First-principles data

crystal; space group; case; method; remark; result
diamond cubic Si; Fd-3m; vacancy of Si, charge +1, spin 1/2, about D2d symmetry, nucleus: Si with 4 Si at 2.35 to 2.41 Å, 3.95 Å from the atom with the most spin, mean of 4 alike; HSE06; "the ground state is unsure; may not be the lowest state of this charge; not fully relaxed; not the lowest state that a search found"; "Voronoi atomic spin population ρ 0.004 electrons; local p-channel spin population (PAW-sphere projection) 0.002 electrons"
glassy Al₂SiO₅; -; one H2 molecule, most favorable site in one cell, center to nearest glass atom 2.37 Å before insertion, shortest contact after insertion 2.27 Å for H–O, no thermal motion; r2SCAN+rVV10; a learned potential made the glass; "harmonic wavenumber ν̃ of the highest-frequency guest mode in a rigid glass matrix 4210 cm⁻¹; 2nd highest harmonic normal-mode frequency of the gas species with the glass network fixed 670 cm⁻¹; 3rd highest harmonic frequency from the guest-only partial Hessian 480 cm⁻¹; 4th highest harmonic frequency of the guest (host atoms fixed) 380 cm⁻¹; 5th highest harmonic frequency of the guest (host atoms fixed) 300 cm⁻¹; 6th highest harmonic frequency of the guest (host atoms fixed) 200 cm⁻¹"
4H-SiC; -; complex of a C interstitial and a substitutional B impurity at the C site (Cᵢ–B_{C}), 4H polytype, charge -1, on the C site with 4 Si at 1.89 Å, atom: Si with 3 C at 1.86 to 1.89 Å and 1 B at 1.89 Å, 1.9 Å from the defect; PBEsol ΔSCF on r2SCAN geometries; "such values missed their lab check; the frozen core may make Si's shifts 10 to 20% too large"; "ΔEB(Si 2p) relative to the same site in the perfect lattice -1.27 eV; Si 2p BE shift referenced to the mean over Si sites in the pristine host -1.25 eV"
Ru(chd)(CO)3 adsorbed on Al-terminated RuAl(100); -; chd: 1,3-cyclohexadiene; detailed balance with unit sticking on optB88-vdW//rev-vdW-DF2; "the same calculation in rev-vdW-DF2 missed its lab check on binding energies; an adsorbed state has a lower form, perhaps behind a barrier"; "log10(k_des/s⁻¹) at 200 °C 4.8; log10(k_des/s⁻¹) at 300 °C 7.3; log10(k_des/s⁻¹) at 400 °C 9.1"
reaction Al(iPr-amd)Cl* → Al(iPr-amd)* + Cl* on Al-terminated θ-CuAl2(001); -; iPr-amd: N,N'-diisopropylacetamidinate; rev-vdW-DF2; -; "TS Al···Cl distance (bond cleavage) 2.83 Å; ν‡ (magnitude of the imaginary frequency, fixed slab) 69 cm⁻¹; total net Bader charge of the adsorbed species in the TS geometry -0.45 e; ZPE difference between transition state and initial state 0.01 eV"
a-InGaZnO₄ (low density, 5.53 g/cc); -; "O atom (bonded to 2 In and 2 Zn; 2.81 Å from the defect) at an O vacancy (charge 0; the missing O was bonded to 2 In, 1 Ga and 1 Zn; nearest metals Ga at 1.4 Å, Zn at 1.6 Å, In at 2.5 Å, In at 2.9 Å and Ga at 3.1 Å)"; HSE06 on r2SCAN geometries; "such values missed their lab check; a learned potential made the glass"; ¹⁷O QCC (C_Q) -2.34 MHz
reaction of surface-bound Mo(NH)I with one hydrogen adatom that leaves Mo(NH) and HI adsorbed on the Mo/N-terminated (001) face of beta-phase Mo₂N; -; -; optB88-vdW//rev-vdW-DF2; "this method puts whole depositions too far uphill; the program warned about an electronic state"; reaction energy with each species adsorbed separately 2.60 eV
the reaction CH2NH* → CH2N* + H* on Co(0001); -; -; optB88-vdW//rev-vdW-DF2; the same calculation in rev-vdW-DF2 missed its lab check; "ETS − EIS, with the adsorbed reactant as initial state 0.72 eV; transition-state energy referenced to the vapor-phase reactant -0.69 eV"
reaction Rh(acac)2* → Rh(acac)* + acac* on Al/Rh-terminated RhAl(110); -; acac: acetylacetonate; harmonic transition-state theory on RPBE//rev-vdW-DF2; the barrier may be far too high, as the path may not begin at the reactant's lowest pose; "decadic logarithm of the forward rate coefficient in s⁻¹ at 200 °C 13.0; decadic logarithm of the forward rate coefficient in s⁻¹ at 300 °C 13.1; decadic logarithm of the forward rate coefficient in s⁻¹ at 400 °C 13.1; base-10 logarithm of the per-site reverse rate constant in s⁻¹ at 300 °C and unit coverages 6.3"
(101) face of alpha-cristobalite SiO₂ carrying 4.9 hydroxyls per square nanometre as single silanols; -; "C atom (in C6H16HfN2; bonded to 3 H and C; one of 2 alike) of the adsorbed product of the step O-Hf(NEtMe)3* + H → O-Hf(NEtMe)2* + HNEtMe (earlier: Hf(NEtMe)4 binds at O-H and loses NEtMe as HNEtMe), adsorbed at an areal density of 0.61/nm²"; HSE06 ΔSCF on r2SCAN+rVV10 geometries; "not checked against measurements; the product may have lower forms"; ΔBE(C 1s) vs. C bonded to 3 H and 1 C in Hf(NEtMe)4(g) -0.03 eV
non-crystalline Ga₂O₃; -; "O atom (bonded to 3 Ga; 3.01 Å from the defect) at interstitial H (charge +1; as a hydroxyl; nearest metals Ga at 2.4 Å, Ga at 2.6 Å, Ga at 2.6 Å, Ga at 3.1 Å and Ga at 3.4 Å)"; HSE06 on r2SCAN geometries; "such values missed their lab check; a learned potential made the glass; includes a lasting rearrangement of the glass"; ¹⁷O QCC (C_Q) 5.30 MHz
the reaction Mo((CH3)3CN)2Cl2* + O* → Mo(CH3C(CH2)(CH3)N)((CH3)3CN)Cl2* + OH* on Mo(110); -; -; RPBE//rev-vdW-DF2; -; activation energy Ea (reference: reactants adsorbed separately) 1.94 eV
gas-phase dissociative ionization e⁻ + CH2CHO → CH2=C=O⁺ + H + 2 e⁻; -; parent molecule: vinoxy radical; ωB97M-V//ωB97X-D3(BJ); not checked against measurements; thermochemical threshold at 0 K 11.03 eV
metathesis reaction RhCl(PF₃)₂ + Si₂H₆ → RhH(PF₃)₂ + SiH₃SiH₂Cl in the gas phase; -; -; ωB97X-D3(BJ); -; "entropy of activation at 298 K with respect to the free reactants (singlet channel, 1 bar standard state) -180.5 J/(mol K); zero-point energy correction to the activation enthalpy from separated reactants (singlet pathway) 4.8 kJ mol⁻¹"
antipolar orthorhombic (Pbca) ZrO2 with Gd on 18.8% of the cation sites and compensating vacancies on 4.69% of the O sites; -; stress-free, one quasi-random Zr26Gd6O61 cell; PBEsol; "not checked against measurements; the polar phase is strongly distorted; a more distorted form of the stress-free polar phase is lower; the antipolar phase is strongly distorted; a more distorted form of the stress-free antipolar phase is lower"; ΔE vs. Pca2_1 -11.7 meV per formula unit
Bi single atom on pristine 1T-phase PtSe₂ monolayer, free-standing; -; -; r2SCAN+rVV10; "this method missed its lab check; may not be converged"; "−ΔE_ads at the most stable site, relative to the free atom 0.78 eV; energy at the penetration transition state, referenced to the free atom 1.93 eV; energy at the most stable site relative to bulk Bi 1.77 eV; energy of the penetration transition state referenced to bulk Bi 4.47 eV"
amorphous indium-gallium oxide (1:1 In:Ga); -; O atom (bonded to 1 In and 2 Ga at 1.86 to 2.16 Å), pristine, quenched model 1; LAK on r2SCAN geometries; "such values missed their lab check; a learned potential made the glass; the sign means little, as η is near 1"; ¹⁷O QCC (C_Q) 3.45 MHz
clean (100) surface of MgO; -; "C atom (bonded to 3 H and C; one of 2 alike) of intact adsorbed acetylacetone (enol), adsorbed at an areal density of 0.71/nm²"; r2SCAN on r2SCAN+rVV10 geometries; at best metastable, as a reacted form is lower; "initial-state Bader charge of C (no core hole) -0.02 e; Q_Bader of C (final state, incl. core-hole charge) -1.14 e; adsorbate Bader electron gain in the core-hole state (overstates charge transfer) 0.10; difference between the highest and lowest initial-state C 1s shifts of like atoms 0.20 eV"
gas-phase reaction Ir(dmap)3 + H2O → Ir(OH)(dmap)2 + Hdmap; -; dmap: 1-dimethylamino-2-propoxo; transition-state theory on ωB97M-V//PBE0-D3(BJ); "not checked against measurements; the saddle lies below the separated products; the barrier from the reactants' complex may be much higher"; "log10 of the pseudo-first-order rate coefficient (s⁻¹) at 200 °C under 100 Pa of the co-reactant 2.2; log10 of the pseudo-first-order rate coefficient (s⁻¹) at 300 °C under 100 Pa of the co-reactant 2.2; log10 of the pseudo-first-order rate coefficient (s⁻¹) at 400 °C under 100 Pa of the co-reactant 2.3"
a free-standing (001) film of 2 cation layers cut from polar orthorhombic (Pca21) Hf0.5Zr0.5O2; -; polar axis c, Hf and Zr in alternate planes, 1×2 cell, with 1 × (O²⁻ added on the positive face and O²⁻ taken off on the negative face) per 53 Å² cell, faces named by its polarization as cut; r2SCAN+rVV10; "not checked against measurements; the film left that phase as it relaxed, and what it became depends on the search; rough, as the bare film leaves this phase"; ΔE per added surface charge pair vs. the bare slab (ΔE < 0 is favorable) -1.121 eV
bimolecular oxidative-addition reaction between MoBr₄(g) and Si₂H₆(g) producing Mo(SiH₃)₂Br₄(g); -; -; ωB97M-V on a saddle from the learned potential OrbMol-v2; "not checked against measurements; DFT didn't confirm this saddle"; TS electronic energy relative to the isolated reactants (singlet surface, step 2 of 2) 100.6 kJ mol⁻¹
CuInP2S6-type monolayer of CuInP2Se6; -; relaxed from a polar start, dipole pointing up; PBEsol; not checked against measurements; "VBM relative to the vacuum level above -5.370 eV; EC − E_vac,top -4.368 eV"
BuOH adsorbed on TiN(111), with a full layer of O in the places of the next N, and H on one O in three; -; adsorbed without dissociation, 1.08/nm²; vdW-DF2; "not checked against measurements; an idealized termination"; adsorption energy E_ads (negative = exothermic) -0.80 eV
the reaction SiH2F2* → SiH2F* + F* on Si-terminated NbSi2(10-12); -; -; r2SCAN+rVV10//rev-vdW-DF2; the same calculation in rev-vdW-DF2 missed its lab check; "ETS − EIS, with the adsorbed reactant as initial state 0.60 eV; transition-state energy referenced to the vapor-phase reactant -0.36 eV"
Cu3Ti-type Cu₃Sn; -; cell chosen so that a < b; RPBE; not checked against measurements; "electron-phonon coupling strength λ 0.299; λtr (∥ a) 0.297; transport electron-phonon coupling constant λtr along b 0.312; λtr along the c axis 0.326; ω_log 11.0 meV"
gas-phase reaction NbO(NH2)3 → NbO(NH2)2 + NH2; -; -; a collision-limit estimate on ωB97M-V//PBE0-D3(BJ); not checked against measurements; "log₁₀ of the upper-bound high-pressure-limit rate coefficient in s⁻¹ at 200 °C -25.1; log₁₀ of the upper-bound high-pressure-limit rate coefficient in s⁻¹ at 300 °C -17.6; log₁₀ of the upper-bound high-pressure-limit rate coefficient in s⁻¹ at 400 °C -12.4"
hydroxylated alpha-Al₂O₃ (0001) surface with 15.3 bridging OH groups per square nanometre; -; reaction O-H* + AlMe2Cl → O-AlMeCl* + CH4 (first ligand exchange), cell cross-section 1.37 nm² parallel to the surface; ωB97M-V//r2SCAN+rVV10; r2SCAN+rVV10 missed its lab check on barriers; "activation energy with respect to the adsorbed reactant 0.78 eV; apparent activation energy (TS relative to the separated reactants) -1.23 eV; barrier for the back reaction of the adsorbed products 1.60 eV"
W (110), bare; -; "HfCl4 adsorbed on a full inhibitor layer of benzotriazole (bound by benzotriazole → C6H5N3*; 2.0 per nm²), 1.48 nm² periodic slab, gas held at 10 Pa"; transition-state theory on r2SCAN+rVV10; "not checked against measurements; with estimated vibrations"; log10 of the equilibrium fractional coverage by the intact molecule at 250 °C, ignoring reactions -1.1
amorphous Si₃N₄ with 4.3×10¹⁴ cm⁻² NH₂ and 4.3×10¹⁴ cm⁻² NH; -; (diisopropylamino)silane adsorbed, cell footprint 1.16 nm²; transition-state theory on HSE06-D3(BJ)//r2SCAN+rVV10; "not checked against measurements; one patch of a glass that a learned potential made; the slab has a lower form"; "Arrhenius activation energy Ea,des for desorption of the intact molecule, T = 250 °C 0.70 eV; log10 k_des (k_des in s⁻¹) for desorption of the intact molecule at 150 °C 9.4; log10 k_des (k_des in s⁻¹) for desorption of the intact molecule at 250 °C 11.0; log10 k_des (k_des in s⁻¹) for desorption of the intact molecule at 350 °C 12.1; log10 k_des (k_des in s⁻¹) for desorption of the intact molecule at 450 °C 12.8"
formation of the Se(SiH₃)⁺/H⁻ ion pair in electron collisions with free SeH(SiH₃) molecules; -; -; CCSD(T)//ωB97X-D3(BJ); not checked against measurements; thermochemical threshold at 0 K 11.64 eV
wurtzite-type AlN with zinc substituted on 16.7% and zirconium on 16.7% of the cation sites; -; (0001) thin film under +2% biaxial strain, one quasirandom Al₃₂Zn₈Zr₈N₄₈ supercell; r2SCAN+rVV10; this method missed its lab check; "ε∞ perpendicular to c 5.27; high-frequency dielectric constant parallel to the c axis 5.46"
O-vacancy defect in a-In-Ga-Zn-O of metal composition In:Ga:Zn = 2:3:1 (atomic); -; mean across samples, EF at CBM, reservoir ½O₂; HISS; "a learned potential made the glass; not checked against measurements"; "E_f at the most stable site (q = +2) 3.02 eV; E_f at the most stable site (q = 0) 2.78 eV"